Simulation summary

| Formula | Space group | Case | Functional | Electron affinity (EA) [eV] |
|---|---|---|---|---|
| KBiSSe | R3m | (11-20) surface, 8.3 Å film | HSE12s | 2.30 |
| NiAs-type magnesium telluride (11-20) surface | - | d_slab = 6.3 Å | HSE06 | 4.25 |